BaMgCu (space group P4/nmm) was studied in PET-MAD-S 1.6 (machine-learned potential) (remark: doubtful: it relaxed to a cell whose proportions differ from the given one's by over 8%), where its E_f equals -0.05 eV/atom.

Within rev-vdW-DF2, Y2PtSi (space group Amm2) (remark: doubtful: it includes the strain energy of another functional's geometry) is found to have an E_f of -1.07 eV/atom.

Within HSE06, Sr8Ca (space group I4/mmm) (remark: doubtful: it includes the strain energy of another functional's geometry) is found to have an E_f of 0.01 eV/atom.

Measurements on SnO2 (tetragonal, P42/mnm) find a formation enthalpy of -580.7 kJ/mol (298 K). Within MACE-MPA-0 (machine-learned potential), scrutinyite-type SnO2 is found to have an E_f of -1.81 eV/atom.

Zr3Ir (space group I-42m) was studied in r2SCAN, where its E_f equals -0.58 eV/atom.

Within r2SCAN, Rh3Co4Ti (space group Pmm2) (remark: doubtful: it includes the strain energy of another functional's geometry) is found to have an E_f of -0.08 eV/atom.

ScPt2Zn (space group P6_3/mmc) was studied in MS-B86bl (remark: doubtful: it includes the strain energy of another functional's geometry), where its E_f equals -0.92 eV/atom.

SrCaCu2As2 (space group P-3m1) was studied in PBEsol, where its E_f equals -0.82 eV/atom.